First-principles data

formula, space group, system, functional, remark, result
reaction Ru(acac)* + O* → Ru(CH3C(O)CHC(CH2)O)* + OH* on Ru(10-11), -, acac: acetylacetonate, rev-vdW-DF2, "this method puts whole depositions too far uphill; close to its periodic image, so may depend on the cell's size", reaction energy with each species adsorbed separately 0.03 eV
Fe atom adsorbed on free-standing graphene containing a divacancy with 4 O-for-C substitutions around its edge, -, at the saddle point for penetration through the sheet, r2SCAN+rVV10, a lower path may be missing, d_⊥ from the sheet mid-plane 0.31 Å; Bader charge on the Fe atom 1.20 e; Hirshfeld-partitioned spin magnetization on Fe 2.41 Bohr magnetons; net magnetic moment (spin) 2 Bohr magnetons; nearest-neighbor Fe–O distance 1.76 Å; nearest-neighbor Fe–C distance 1.88 Å
the product complex of the gas-phase silylation RhCl(PF3)2 + Si2H6 → Rh(SiH3)(PF3)2 + SiH3Cl, -, singlet, ωB97X-D3(BJ), -, r_Si–Cl (bond formed during the reaction) 2.08 Å; Si-Cl Mayer bond order (bond formed by the reaction) 1.08
gas-phase DI channel e⁻ + AuF3 → 2e⁻ + AuF2⁺ + F, -, -, CCSD(T)//ωB97X-D3(BJ), not checked against measurements, thermochemical onset at 0 K 13.97 eV
"shorted PbTiO3 FeCAP (P4mm phase, (001) orientation) with SrO-terminated SrRuO3(001) on both sides", -, "17 cation planes thick, ending in TiO2, cubic perovskite SrRuO3 strained to fit the film, abrupt single-domain model, with Hf in place of all the outermost cations at its top interface, polarized toward the top interface, planes counted from the interface that the polarization points away from", r2SCAN+rVV10, not checked against measurements, mean QTAIM charge of the cations in cation plane 7 2.31 e; mean QTAIM charge of the cations in cation plane 8 1.44 e; mean QTAIM charge of the cations in cation plane 9 2.31 e; mean QTAIM charge of the cations in cation plane 10 1.44 e; mean QTAIM charge of the cations in cation plane 11 2.31 e; mean QTAIM charge of the cations in cation plane 12 1.44 e
gaseous SiOI2⁻, -, "doublet, anion of: diiodooxosilicon", ωB97X-D3(BJ), -, energy of zero-point vibrations 0.138 eV
SiHBr* on Si-terminated C54-TiSi2(111), -, -, rev-vdW-DF2, this method missed its lab check, "formation energy E_f with respect to gaseous SiH4, HBr and H2 -1.38 eV"
"O vacancy near the interface of a HfO2 and SiO2 bilayer on Si(110), HfO2 outermost", -, "2.9 Å deep in amorphous HfO2 from its first interface with SiO2, interface 2, site bonded to 4 Hf", TASK, one site in one model; one charge is only metastable; the defect moves or rebonds away from this site; a nearby site is lower; a lower state of another sort isn't counted; a lower structure may be missing; the same calculation in HSE06 missed its lab check, "ε(+2/+1) − E_VBM, Si 2.92 eV"
bare RuAl(110), -, "C atom (in C2H6Al; bonded to 3 H and Al, and to Ru of the surface) of reacted AlHMe2 (split into C2H6Al (on Ru) and H (on Ru)), coverage 1.00 per nm²", r2SCAN ΔSCF on r2SCAN+rVV10 geometries, not checked against measurements; other products may be lower, "core-level C 1s binding-energy shift (relative to C bonded to 3 H and Al in gaseous AlHMe2, after adding the adsorbate-free surface's work function) -1.39 eV; initial-state part of the C 1s shift (relative to C bonded to 3 H and Al in gaseous AlHMe2, after adding the adsorbate-free surface's work function) 1.55 eV; final-state (screening) part of the C 1s shift (relative to C bonded to 3 H and Al in gaseous AlHMe2, after adding the adsorbate-free surface's work function) -2.94 eV"
gaseous IrCl4⁻, -, "triplet, anion of: iridium tetrachloride", ωB97M-V//ωB97X-D3(BJ), "the singlet is spin-contaminated, so the true gap is probably about twice this", "singlet–triplet splitting ΔE_ST (singlet minus triplet, no ZPE) 0.30 eV"
surface step W(CH3)Cl4* + H* → WCl4* + CH4* on the (110) face of tungsten, -, -, rev-vdW-DF2, this method puts whole depositions too far uphill, reaction energy with each species adsorbed separately 0.27 eV
bixbyite In2O3, -, "interstitial nitrogen atom, C1-symmetric defect with net charge 0", r2SCAN meta-GGA, -, nitrogen–oxygen bond distance in the defect center 1.353 Å; net spin magnetic moment 1 Bohr magnetons
lutetium-doped R3m InGaZnO4 with a dopant concentration of 3.1×10²¹ cm⁻³ (25% of the indium sites), -, "ordered uncharged dopants in a crystal with separate gallium and zinc layers, r2SCAN-optimized lattice of the undoped material, spin-orbit effects ignored", LAK on r2SCAN geometries, the same calculation in HSE06 missed its lab check, "calculated E_g(doped) − E_g(undoped), taken between host-like band edges 0.277 eV"
a-InGaZnO4 at a low density of 5.53 g/cm³, -, "Ga atom (with a share of the trapped electrons; neighbours O at 1.87, 1.87 and 1.93 Å; nearest metal In at 2.59 Å; 1.82 Å from the defect) at an O vacancy (charge 0; the missing O was bonded to 3 In and 1 Ga; nearest metals In at 1.5 Å, Ga at 1.8 Å, In at 2.6 Å, In at 2.7 Å and Ga at 3.2 Å)", r2SCAN meta-GGA, such values missed their lab check; a learned potential made the glass; includes a lasting rearrangement of the glass, ⁷¹Ga quadrupole coupling C_Q (eQV_zz/h) -21.7 MHz; quadrupole asymmetry parameter η 0.61
the gas-phase dissociative ionization e⁻ + HfCl3(OCH2CF3) → HfCl2(OCH2CF3) + Cl⁺ + 2 e⁻, -, -, ωB97M-V//ωB97X-D3(BJ), not checked against measurements, thermochemical onset at 0 K 18.27 eV
gas-phase ion-pair formation e⁻ + dmae → CH2NMe2⁻ + HCHO⁺ + e⁻, -, parent molecule: 2-dimethylaminoethoxyl radical, B2GP-PLYP-D3(BJ)//ωB97X-D3(BJ), not checked against measurements, thermochemical onset at 0 K 11.24 eV
surface step Ir(CH2CHCH2)* + O* → Ir(CH2CCH2)* + OH* on the (111) face of iridium, -, -, optB88-vdW//rev-vdW-DF2, this method puts whole depositions too far uphill, reaction energy with each species adsorbed separately 0.67 eV
gas-phase reaction AgCl(C2Me2) → AgCl + butyne, -, "C2Me2: 2-butyne, butyne: 2-butyne", r2SCAN-D4//PBE0-D3(BJ), not checked against measurements, DH_298 (bond dissociation enthalpy) 133.1 kJ/mol
Al3Sc, Pm-3m, "randomly located hydrogen interstitial defects (H_i), concentration of 5.8 per 100 lattice sites, initially placed at the site identified by a DFT search, no lattice vibrations, isotropic average", PBEsol + Kubo-Greenwood, not checked against measurements; the extrapolation to zero broadening is over 20% unsure; the interstitials may not be on their most stable site; another site could change it twofold or more, residual resistivity ρ_0 10.1 uOhm cm; ρ_res/c (c = defect concentration) 1.8 μΩ cm per % of sites
single Mo atom on freestanding 1H-WSe2 monolayer with one Se vacancy in the top Se layer, -, -, RPBE on r2SCAN+rVV10 geometries, the same calculation in r2SCAN+rVV10 missed its lab check, "binding strength at the deepest site, measured from the isolated atom (positive if bound) 3.11 eV; energy at the global minimum site vs. adatom on the pristine sheet -2.86 eV"
clean (110) facet of Mo, -, "reaction InMe3 → InMe2* + Me* (InMe3 = trimethylindium) at a full inhibitor layer of (dimethylamino)trimethylsilane (bound by SiMe3(NMe2) → SiC5H14N* + ½ H2; 2.0 per nm²), lateral cell area 1.54 nm², under 10 Pa of gas", transition-state theory on optB88-vdW//r2SCAN+rVV10, "not checked against measurements; from a constrained structure, not a true saddle; the inhibitors move aside, over an unknown barrier; the top may be a constrained point on the way into the layer; with estimated vibrations", Arrhenius activation energy for reaction from the adsorbed state (250 °C) 0.80 eV; log10 of the rate constant from the adsorbed state in s⁻¹ at 250 °C 3.4; log10 of the reactive sticking probability at 250 °C -8.8
α-quartz SiO2, P3221, "fluorine-on-oxygen substitution complexed with a vacant oxygen site, charge 0, spin 1/2, about C1 symmetry, nucleus: O with 2 Si at 1.61 to 1.62 Å, 3.41 Å from the atom with the most spin", HSE06 hybrid DFT, -, integrated p spin density inside the atomic PAW sphere 0.010 electrons
P21/c ZrO2 co-doped with 3.12% Gd on the cation sublattice and 1.56% F on the anion sublattice, -, "zero external stress, random alloy modelled by one Zr31GdO63F SQS", HSE06 hybrid DFT, not checked against measurements, mean high-frequency relative permittivity 4.47
freestanding (111)-oriented film of R3-phase HfO2 (5 cation layers thick), -, "indices referred to a 5.1 × 5.1 × 5.1 Å cell, 1 F⁻ adsorbed on the positive surface and as many F substituting for O on the negative surface per 44 Å² cell", r2SCAN+rVV10, not checked against measurements; it may have no barrier to the lower form; only metastable, percent change in the distance between cation planes 1 and 2 with respect to the bulk (counting from the positively polarized surface) -1.5 %; percent change in the distance between cation planes 2 and 3 with respect to the bulk (counting from the positively polarized surface) -1.0 %; percent change in the distance between cation planes 3 and 4 with respect to the bulk (counting from the positively polarized surface) -0.1 %; percent change in the distance between cation planes 4 and 5 with respect to the bulk (counting from the positively polarized surface) -2.2 %
θ-Al2O3, C2/m, "Mg on Al's site next to interstitial H, in its lowest form at each charge", HSE06 hybrid DFT, the pair may not be bound; not checked against measurements, "(0/-2) charge transition level above the VBM at -1.5% hydrostatic volume change 5.025 eV; (0/-2) charge transition level above the VBM at +1.5% hydrostatic volume change 4.936 eV; Fermi level above E_V at which the stable charge state changes between 0 and -2, with -2% biaxial strain in the (001) plane 5.008 eV; Fermi level above E_V at which the stable charge state changes between 0 and -2, with +2% biaxial strain in the (001) plane 4.940 eV; CTL (0/-2) referenced to the valence band edge at -1% strain, uniaxial loading along [100] 4.985 eV; CTL (0/-2) referenced to the valence band edge at +1% strain, uniaxial loading along [100] 4.975 eV"
amorphous indium gallium zinc oxide with an atomic ratio of In:Ga:Zn = 1:3:2, -, "In atom (with a share of the trapped electrons; neighbours O at 2.25, 2.30, 2.35, 2.56 and 2.64 Å; nearest metal Zn at 2.84 Å; 3.27 Å from the defect) at interstitial H (charge -1; as a hydroxyl; nearest metals Ga at 2.3 Å, Zn at 2.6 Å, Ga at 2.7 Å, Zn at 2.9 Å and Zn at 3.3 Å)", r2SCAN meta-GGA, "a learned potential made the glass; metals trap two of the electrons, and in HSE06 such forms are almost never as stable as charge +1", s-electron gain inside the atomic sphere vs. the same atom with no defect 0.29
an isolated pair of neutral Se and Sb atoms, -, "lowest electronic state found, spin-unrestricted", scalar-relativistic r2SCAN, -, ⟨S²⟩(R = 0.7 Å) 3.76; ⟨S²⟩(R = 0.8 Å) 0.77; ⟨S²⟩(R = 0.9 Å) 0.76; ⟨S²⟩(R = 1 Å) 0.76; ⟨S²⟩(R = 1.1 Å) 0.76; ⟨S²⟩(R = 1.2 Å) 0.76
P42/mnm phase of SnO2 in which niobium substitutes for 2.08% of the tin atoms (5.7×10²⁰ dopants per cm³), -, "periodic dopants in charge state q = 0, undoped lattice parameters from r2SCAN", r2SCAN meta-GGA, "the same calculation in HSE06 missed its lab check; dopant states pin the Fermi level, so the carrier count is an estimate", relative change in optical effective mass due to spin-orbit coupling for the undoped host with rigid bands at the same electron density 0.0 %
HCl on tetragonal MoSi2(112) with Si termination, -, -, optB88-vdW//rev-vdW-DF2, the same calculation in rev-vdW-DF2 missed its lab check on binding energies, "harmonic ΔG_ads at 200 °C, 10 Pa 0.66 eV; harmonic ΔG_ads at 300 °C, 10 Pa 0.85 eV; harmonic ΔG_ads at 400 °C, 10 Pa 1.04 eV"
zinc-blende SiGe, F-43m, "vacancy of Si next to interstitial H, an ordered alloy, charge 0, spin 1/2, about Cs symmetry, nucleus: Si with 4 Ge at 2.40 to 2.41 Å, 6.08 Å from the atom with the most spin, mean of 2 alike", HSE06 hybrid DFT, -, site spin magnetisation (Voronoi-cell integration) 0.019 electrons; spin-up minus spin-down s occupation in the atom's PAW sphere 0.001 electrons; integrated p spin density inside the atomic PAW sphere 0.007 electrons
Si–O bond cleavage in SiH(OH)2–OSiH3 (HSQ cluster model) by OH⁻ in aqueous solution, -, "3 additional explicit water molecules, 1 M etchant, associative mechanism", ωB97M-V/SMD//B3LYP-D4, this method missed its lab check; the change with temperature is unreliable, Gibbs free energy barrier at 80 °C (largest rise from the reactants or any preceding minimum) 52.1 kJ/mol; lg(k/s⁻¹) per bond from Eyring theory at 80 °C and c(etchant) = 1 mol/L 5.2
wurtzite GaN co-doped with Mg (8.33% of cation sites) and Hf (8.33% of cation sites), -, "fully relaxed, one Ga40Mg4Hf4N48 SQS, uniform switching through the layered hexagonal (P6_3/mmc) structure", r2SCAN+rVV10, not checked against measurements, ferroelectric switching barrier 340.4 meV per formula unit; energy difference between the reversed and initial states at fixed dopant positions 3.3 meV per formula unit; P_sp (half the switching charge along c) 126.6 μC cm⁻²